When neutral H(i) in Ti in P6/mmm (36-atom supercell, elemental reference states) is calculated with PET-OMat-S (machine-learned potential), the formation energy E_f is -0.51 eV.

We ran PBE on neutral Li(i) in Mg3CdS4 in Pm-3m (32-atom supercell, elemental reference states) (remark: doubtful) and found that its formation energy E_f is 0.49 eV.

When neutral O(i) in M'-YTaO4 (24-atom supercell, elemental reference states) is calculated with PBE, the formation energy E_f is 1.35 eV.

We ran MACE-MPA-0 (machine-learned potential) on neutral Nb(Si) in NbSi2 in P3_212 (Nb-rich limit, 27-atom supercell) and found that its formation energy E_f is 0.84 eV.

We ran PET-MAD-S 1.6 (machine-learned potential) on a neutral N vacancy in MgGeN2 in R-3m (28-atom cell, from the pure elements) and found that its formation energy E_f is 3.54 eV.

We ran PBE on neutral C(N) in CaCN2 in R-3m (32-atom supercell, elemental reference states) and found that its formation energy E_f is 3.79 eV.

When neutral Va(C) (next to 3 Nb and 3 Ti) in TiNb3Al2C2 in P3m1 (32-atom supercell, elemental reference states) is calculated with PET-OMat-S (machine-learned potential), the formation energy E_f is 2.94 eV.

We ran PBE on neutral Va(N) (site 3 of 4) in Ge2SiN4 in R3m (28-atom supercell, elemental reference states) and found that its formation energy E_f is 3.35 eV.

We ran r²SCAN on neutral Ge(i) in hexagonal-diamond Ge in P6_3/mmc (48-atom supercell, elemental reference states) and found that its formation energy E_f is 3.82 eV.

When a neutral Sn vacancy (site 4 of 4) in Pb2Sn4S3Se3 in Pm (24-atom cell, from the pure elements) is calculated with PBE, the formation energy E_f is 1.08 eV.

We ran r²SCAN on a neutral S vacancy (site 4 of 4) in Be2Zn3S4Se in R3m (40-atom cell, from the pure elements) and found that its formation energy E_f is 4.03 eV.

When a neutral Sb-on-Co antisite in CoSb3 in Im-3 (32-atom cell, Sb-rich) is calculated with SevenNet-l3i5 (machine-learned potential), the formation energy E_f is 2.14 eV.

We ran r²SCAN on neutral Va(Te) in a sheet of WTe2 (Te-rich limit, 36-atom supercell) (remark: doubtful: it includes the strain energy of another functional's geometry) and found that its formation energy E_f is 2.15 eV.

We ran PBEsol on neutral F(i) in rutile NiF2 (Ni-rich limit, 24-atom supercell) and found that its formation energy E_f is 3.19 eV.

When neutral Va(O) (site 2 of 4) in Ti2GeSiO8 in C2 (24-atom supercell, elemental reference states) is calculated with rSCAN (remark: doubtful: it includes the strain energy of another functional's geometry), the formation energy E_f is 5.78 eV.

When a neutral Br vacancy in Na4Cl3Br in Immm (under -0.75% of biaxial strain in the (100) plane, 32-atom cell, from the pure elements) is calculated with PBE (remark: doubtful), the formation energy E_f is 4.00 eV.

We ran PBEsol on neutral Te(i) in SnGeTe2 in Pm (24-atom supercell, elemental reference states) and found that its formation energy E_f is 2.41 eV.

When a neutral Te vacancy in wurtzite HgTe in P63mc (36-atom cell, Hg-rich) is calculated with r²SCAN, the formation energy E_f is 1.71 eV.

We ran PBEsol on neutral Y(Al) in YAlO3 in R32 (40-atom supercell, elemental reference states) and found that its formation energy E_f is -1.57 eV.

We ran MACE-MPA-0 (machine-learned potential) on a neutral O vacancy (next to 1 Mg and 3 Zn) in MgCdZn4O6 in Pmm2 (24-atom cell, from the pure elements) and found that its formation energy E_f is 4.76 eV.

We ran LDA on a neutral Al vacancy (site 1 of 4) in Al4Te2SeS in P3m1 (32-atom cell, from the pure elements) and found that its formation energy E_f is 1.62 eV.

When neutral Va(Te) (site 2 of 6) in Mo2SeTe3 in P3m1 (36-atom supercell, elemental reference states) is calculated with r2SCAN+rVV10 (remark: doubtful: it includes the strain energy of another functional's geometry), the formation energy E_f is 2.00 eV.

When neutral Co(Ni) in CoNiSi4 in R-3m (24-atom supercell, elemental reference states) is calculated with LAK (remark: doubtful: it includes the strain energy of another functional's geometry), the formation energy E_f is 0.10 eV.

When neutral Ga(i) in GaAl3As4 in Amm2 (64-atom supercell, elemental reference states) is calculated with LDA (remark: doubtful: it includes the strain energy of another functional's geometry), the formation energy E_f is 2.22 eV.

When neutral Va(O) in cubic spinel CdIn2O4 (28-atom supercell, elemental reference states) is calculated with PBEsol, the formation energy E_f is 3.70 eV.

When neutral Va(W) in WMoSi4 in P2_1/m (24-atom supercell, elemental reference states) is calculated with PBE, the formation energy E_f is 3.14 eV.

We ran PBE+D3(BJ) on neutral Ti(Br) in α-TiBr3 (Ti-rich limit, 32-atom supercell) and found that its formation energy E_f is 1.19 eV.

When neutral O(i) in Sc5InAlN7 in Cm (28-atom supercell, elemental reference states) is calculated with r²SCAN (remark: doubtful: it includes the strain energy of another functional's geometry), the formation energy E_f is 0.24 eV.

When neutral Si(i) in Co3V2Si4 in P-3m1 (36-atom supercell, elemental reference states) is calculated with PBEsol, the formation energy E_f is -2.05 eV.

When neutral Va(C) in AlWCN in P3m1 (36-atom supercell, elemental reference states) is calculated with PBE, the formation energy E_f is 0.67 eV.

When neutral Va(Pb) in PbSnO2 in P4mm (32-atom supercell, elemental reference states) is calculated with rev-vdW-DF2, the formation energy E_f is 3.15 eV.

We ran PBEsol on neutral Li(i) in Ga3AlO6 in Cm (30-atom supercell, elemental reference states) and found that its formation energy E_f is 0.95 eV.